Calculated properties

According to LDA, Sr2AlNbO6 (Fm-3m) has a calculated widest gap near the Fermi level of 3.054 eV and a calculated gap between filled and empty levels of 3.054 eV.
According to rev-vdW-DF2, SbSe (Cm) has a volume of 28.9 Å³/atom.
At the PBEsol level, copper(III) oxide (Fdd2) shows a volume of 9.7 Å³/atom.
At the HSE06 level, RuYSi (100) (P4/nmm) (18.7 Å film) shows a calculated band gap of 0.00 eV.
According to HISS, RhTi7 (100) (Immm) (7.7 Å film) has a work function of 3.54 eV.
According to r2SCAN, a neutral Rb vacancy in RbBrCl2 (R-3m) (48-atom cell) has a mean outward shift of the defect site's first shell of neighbours of 0.041 Å and a largest shift of a host atom of 0.083 Å.
At the HISS level, neutral interstitial C (C_i) in NiMoSrP2 (I-4m2) (25-atom cell) shows a density of states within about 0.4 eV of the Fermi level of 0.283 states/eV per atom.
According to r2SCAN, a substitutional Si impurity at the Ge site (Si_Ge) (4-fold site) in IrBaGe3 (I4mm) (1 in 15) has a substitution energy of -0.02 eV.
At the HSE06 level, a neutral S vacancy defect (v_S) (site 1 of 2) in ordered CdS0.8Se0.2 (R-3m) (30-atom cell) shows a calculated widest gap near the Fermi level of 0.256 eV and a calculated gap between filled and empty levels of 0.000 eV.
At the r2SCAN+D3(BJ) level, PdTiSi (110) (Pnma) (6.4 Å film) shows a work function of 4.06 eV.
At the r2SCAN level, a substitutional Cl impurity at the Se site (Cl_Se) (next to 3 Zr) in strontium zirconium selenide (Pnma) (1 in 24) shows a lattice constant a of 9.047 Å, a lattice constant b of 3.979 Å, a lattice constant c of 14.52 Å, a mean distance from the doped site to its 3 nearest neighbours of 2.778 Å and a change in volume per atom of -0.459 %.
At the vdW-DF3-opt2 level, ZnIr3 (100) (I4/mmm) (7.6 Å film) shows a work function of 5.48 eV.
At the MS1 level, Mo2WGe6 (001) (Fmmm) (14.0 Å film) shows a work function of 4.21 eV.
At the PBEsol level, As substituting for Te (site 1 of 2) in Ge6S3SeTe2 (P1) (1 in 4) shows a lattice constant a of 3.874 Å, a lattice constant b of 7.014 Å, a lattice constant c of 10.27 Å, a mean distance from the doped site to its 6 nearest neighbours of 2.705 Å and a change in volume per atom of -4.069 %.
According to r2SCAN, Ga substituting for Zn in Cd3ZnS3Se (Cm) (1 in 4) has a lattice constant a of 15.25 Å, a lattice constant b of 4.139 Å, a lattice constant c of 7.135 Å, a mean distance from the doped site to its 4 nearest neighbours of 2.462 Å and a change in volume per atom of 1.122 %.
According to PBEsol, Ga4NAsPSb (C2) (remark: doubtful) has a hole mass (harmonic mean over directions) of 0.175 m_e.
According to DD-RSH-CAM, zirconium germanate (I41/amd) has a calculated band gap of 7.73 eV.
At the r2SCAN+rVV10 level, a substitutional In impurity at the Pb site (In_Pb) (site 2 of 4) in ordered PbS0.125Te0.875 (P-1) (1 in 16) shows a substitution energy of 0.49 eV.
According to HSE06, a substitutional Ag impurity at the Au site (Ag_Au) (6-fold site) in Au5Pt5Ba2 (Pmmm) (1 in 10) has a density of states within about 0.4 eV of the Fermi level of 0.299 states/eV per atom.
At the r2SCAN level, ZnTi4Ge7 (I-4m2) shows a lattice constant a of 3.656 Å and a lattice constant c of 28.51 Å.
According to PBEsol, a neutral O vacancy defect (Va_O) (next to 4 Y) in VY6O12 (R-3) (38-atom cell) has a density of states within about 0.4 eV of the Fermi level of 0.001 states/eV per atom and a largest spin moment on one atom of 0.000 μB.
According to optB88-vdW, the (111) surface of Rh6Al2B (Fm-3m) (4.5 Å film) has a work function of 5.28 eV.
At the HLE17 level, niobium pentoxide (C2/m) (remark: doubtful: a label or description may not fit the structure that was computed) shows a hole mass (harmonic mean over directions) of 1.366 m_e.
According to HSE12, BaPd6Sb4 (P-6m2) has a density of states within about 0.4 eV of the Fermi level of 0.342 states/eV per atom.